DFT results

HSE06//r²SCAN+rVV10 run on F-covered Si(111) at 19.5 F atoms/nm², starting from the clean (2×2) reconstruction with adatoms and rest atoms, reaction F(g) → F(surface), 1.53 nm² surface cell (remark: r2SCAN+rVV10 missed its lab check on metals; a rebuilt layer, which a real surface needn't reach) finished: mean reaction energy (from zero up to this coverage) = -5.05 eV
r²SCAN+rVV10 run on Ge(100)-(2×1) passivated with one H per dimer atom, in which 3.1 H/nm² have been swapped for F, reaction H(surface) + HF(g) → F(surface) + H2(g), 1.28 nm² surface cell (remark: this method missed its lab check on metals) finished: mean reaction energy (from zero up to this coverage) = -0.36 eV, mean reaction energy (from 1.6 per nm² up to this coverage) = -0.34 eV
HSE06//r²SCAN+rVV10 run on initially bare α-MoO3(010), after replacing 0.8 O per nm² by S, reaction O(surface) + H2S(g) → S(surface) + H2O(g), 1.29 nm² surface cell (remark: not checked against measurements; the slab may be too thin) finished: mean reaction energy (from zero up to this coverage) = -0.06 eV
RPBE//r²SCAN+rVV10 run on W(110) precovered with 0.5 ML O in threefold hollow sites (2×1), with 14.2 F/nm² then adsorbed, reaction HF(g) → F(surface) + 1/2 H2(g), 1.13 nm² surface cell (remark: r2SCAN+rVV10 missed its lab check; a rebuilt layer, which a real surface needn't reach) finished: mean reaction energy (from zero up to this coverage) = -0.46 eV
r²SCAN+rVV10 run on rearranged form of fluorinated wurtzite ZnO(10-10), with F, after adsorbing 0.7 HF per nm², reaction HF(g) → HF(surface, split or whole), 1.34 nm² cell (remark: not checked against measurements; a rebuilt layer, which a real surface needn't reach) finished: mean reaction energy (from zero up to this coverage) = -0.89 eV
rev-vdW-DF2//r²SCAN+rVV10 run on initially bare ZrN(100), after adsorbing 19.1 H per nm², reaction 1/2 H2(g) → H(surface), 0.84 nm² cell (remark: not checked against measurements; a rebuilt layer, which a real surface needn't reach) finished: mean reaction energy (from zero up to this coverage) = -0.02 eV, mean reaction energy (from 14.3 per nm² up to this coverage) = 0.03 eV
HSE06//r²SCAN+rVV10 run on hexagonal 4H-SiC(11-20), initially bare, with Cl adsorbed at 14.9 per nm², reaction 1/2 Cl2(g) → Cl(surface), 1.07 nm² surface cell (remark: r2SCAN+rVV10 missed its lab check on metals; a rebuilt layer, which a real surface needn't reach) finished: mean reaction energy (from zero up to this coverage) = -1.69 eV, mean reaction energy (from 11.2 per nm² up to this coverage) = -1.37 eV
rev-vdW-DF2//r²SCAN+rVV10 run on initially bare Si0.5Ge0.5(100)-p(2×2) with buckled dimers after adsorption of 19.6 O per nm², reaction 1/2 O2(g) → O(surface), 1.23 nm² surface cell (remark: r2SCAN+rVV10 missed its lab check on metals; a rebuilt layer, which a real surface needn't reach; one random arrangement of the alloy) finished: mean reaction energy (from zero up to this coverage) = -3.90 eV, mean reaction energy (from 13.1 per nm² up to this coverage) = -3.70 eV
RPBE//r²SCAN+rVV10 run on GeO2(110) (rutile, initially clean) following 1:2 O-to-Br exchange of 5.6 O/nm², reaction O(surface) + 2 HBr(g) → 2 Br(surface) + H2O(g), 1.07 nm² surface cell (remark: not checked against measurements; a rebuilt layer, which a real surface needn't reach; sensitive to the slab's thickness) finished: mean reaction energy (from zero up to this coverage) = -1.05 eV, mean reaction energy (from 3.7 per nm² up to this coverage) = -2.85 eV
HSE06//r²SCAN+rVV10 run on rearranged form of bare β-Si3N4(0001), after adsorbing 9.3 HF per nm², reaction HF(g) → HF(surface, split or whole), 1.50 nm² cell (remark: not checked against measurements; a rebuilt layer, which a real surface needn't reach; its edge-sharing tetrahedra may be unusually reactive) finished: mean reaction energy (from zero up to this coverage) = -2.85 eV, mean reaction energy (from 6.0 per nm² up to this coverage) = -0.88 eV
rev-vdW-DF2//r²SCAN+rVV10 run on HBr-adsorbed MgO(100) (surface density 11.4 HBr nm⁻², no preadsorbed species), reaction HBr(g) → HBr(surface, split or whole), 1.41 nm² surface cell (remark: not checked against measurements; a rebuilt layer, which a real surface needn't reach) finished: mean reaction energy (from 8.5 per nm² up to this coverage) = -0.47 eV
RPBE//r²SCAN+rVV10 run on F-adsorbed Rh(111) (θ = 16.1 F/nm², initially adsorbate-free surface), reaction HF(g) → F(surface) + 1/2 H2(g), 0.75 nm² surface cell (remark: r2SCAN+rVV10 missed its lab check; a rebuilt layer, which a real surface needn't reach; r2SCAN+rVV10's magnetism here may be an artefact) finished: mean reaction energy (from zero up to this coverage) = 0.86 eV
r²SCAN+rVV10 run on initially clean α-Al2O3(1-102) surface with 0.8 O atoms per nm² each replaced by 2 F, reaction O(surface) + 2 HF(g) → 2 F(surface) + H2O(g), 1.22 nm² surface cell (remark: not checked against measurements) finished: mean reaction energy (from zero up to this coverage) = -2.19 eV
rev-vdW-DF2//r²SCAN+rVV10 run on initially bare NbN(100), after replacing 7.7 N per nm² by O, reaction N(surface) + H2O(g) + 1/2 H2(g) → O(surface) + NH3(g), 0.78 nm² cell (remark: not checked against measurements; a rebuilt layer, which a real surface needn't reach) finished: mean reaction energy (from zero up to this coverage) = -0.28 eV, mean reaction energy (from 5.2 per nm² up to this coverage) = -0.40 eV
r²SCAN+rVV10 run on S-adsorbed Cu(100) (θ = 3.9 S/nm², initially adsorbate-free surface), reaction H2S(g) → S(surface) + H2(g), 1.01 nm² surface cell (remark: this method missed its lab check) finished: mean reaction energy (from zero up to this coverage) = -2.08 eV
HSE06//r²SCAN+rVV10 run on initially bare monoclinic WO3(001), after replacing 3.7 O per nm² by S, reaction O(surface) + 1/2 S2(g) → S(surface) + 1/2 O2(g), 1.08 nm² cell (remark: not checked against measurements) finished: mean reaction energy (from zero up to this coverage) = 1.81 eV